Computed values

formula  space group  method  magnetic moment [μ_B/atom]
Bi2In2Pd3Co3  Pmm2  revPBE  0.27